Computed values

Compound; Symmetry; System; Functional; Remark; Result; measured
Hf₃Ti₄Fe₁₆In; P-43m, no. 215; -; r²SCAN; -; net magnetization 1.2 Bohr magnetons per atom; -
Bi₂FePdO₆; Pc, no. 7; -; r2SCAN+U+rVV10; -; E_form -1.2 eV atom⁻¹; -
Cu₃Ge (copper germanide); Pm-3m, no. 221; -; r²SCAN; -; E_form 0.0 eV atom⁻¹; -
Si₃PCl; Pca2₁, no. 29; -; r2SCAN+rVV10; -; bulk modulus B 31 GPa; -
Ca₅NiPd₂N₂; P4/mmm, no. 123; -; r²SCAN; the magnetic order is undecided; net magnetization 0.0 Bohr magnetons per atom; -
Cu₈In₆RhSnO₁₆; R-3m, no. 166; -; r²SCAN; -; net magnetization 0.0 Bohr magnetons per atom; -
WFeBi2; Pm; -; r2SCAN+rVV10; -; "theoretical density 11.44 g/cc; ΔE vs. competing phases 91 meV/atom; cohesive energy per atom 4.51 eV atom⁻¹; total density of states (TDOS) at EF 0.43 per eV per atom"; -
Li3Mg2Ni2RuO8; Cmm2; -; r2SCANh; -; "theoretical density 4.84 g/cc; ΔE vs. competing phases 32 meV/atom"; -
LaMnN₂; Pmmn, no. 59; -; r²SCAN; -; "theoretical density 6.86 g/cc; cohesive energy per atom 5.33 eV atom⁻¹"; -
CSb7; C2/m; -; r2SCAN+rVV10; -; net magnetization 0.0 Bohr magnetons per atom; -
Th₄CoPd₁₄In; C2/m, no. 12; -; GGA-PBEsol; -; bulk modulus B 160 GPa; -
In₂Te₃ (indium(III) telluride); Imm2, no. 44; -; r2SCAN+rVV10; -; "theoretical density 5.65 g/cc; cohesive energy per atom 2.97 eV atom⁻¹"; "In2Te3 (F-43m): cohesive energy 2.72 eV per atom (heats of formation); In2Te3 (α, ordered-vacancy zincblende type, F-43m): density 5.79 g/cm³ (probably mixture of two ordered phases)"
Sc₂Co₃Ni₅; P3m1, no. 156; -; r²SCAN; the magnetic order is undecided; "highest magnetic moment on any atom 1.95 μB; Js 0.57 T; absolute spin polarisation at the Fermi level 48 %; energy of the lowest non-ferromagnetic order relative to the ferromagnetic state 19 meV per magnetic atom"; -
BaMnAs; P4/nmm; -; r²SCAN; -; net magnetization 0.0 Bohr magnetons per atom; -
RbPO3; P1; (001) surface; r²SCAN; -; surface formation energy 0.2 J/m2; -
GdAlO₂; P2₁/c, no. 14; -; r²SCAN; -; E_form -3.0 eV atom⁻¹; -